| Compound | Symmetry | Case | Theory | Remark | Result | measured |
|---|---|---|---|---|---|---|
| FeB-type YCu | Pnma, orthorhombic | - | HSE | - | electronic density of states near the Fermi level (within about 0.4 eV) 0.567 states/eV per atom | - |
| ordered Ga₀.₂₅Al₀.₇₅As | Pmm2, orthorhombic | - | GGA-PBEsol | - | computed largest energy gap near the Fermi level 1.343 eV; computed energy separation between the highest filled and lowest empty states 1.343 eV | Ga0.25Al0.75As (alloy, F-43m): band gap 2.0 eV (300 K, indirect, Schottky barrier photoresponse) |
| AuAsTe(100) slab | C2/m, monoclinic | 11.9 Å slab | HSE | doubtful | electronic density of states near the Fermi level (within about 0.2 eV) 0.352 states/eV per atom | - |
| L12 AuCu3 | Pm-3m | Sb substituting for Au, 1 in 8 | PET-OMat-S (machine-learned potential) | - | substitution energy E_sub 0.60 eV | - |
| PbRu₂ZrO₆ | R3, rhombohedral | - | vdW-DF2 | - | electronic density of states near the Fermi level (within about 0.4 eV) 0.575 states/eV per atom; spin polarization ratio near the Fermi energy -43.55 %; maximum spin magnetic moment on a single atom 0.744 μ_B | - |
| Ta4Rh5 | I4/mmm | (100) surface, 8.4 Å film | HSE | doubtful: it includes the strain energy of another functional's geometry | surface energy per unit area 2.76 J m-2 | - |
| ordered InAs₀.₂Sb₀.₈(11-20) slab | R-3m, rhombohedral | 8.4 Å slab | HSE | - | electronic density of states near the Fermi level (within about 0.2 eV) 0.461 states/eV per atom | - |
| RuRhAl₁₂ | Amm2, orthorhombic | - | HSE03 | - | electronic density of states near the Fermi level (within about 0.4 eV) 0.269 states/eV per atom | - |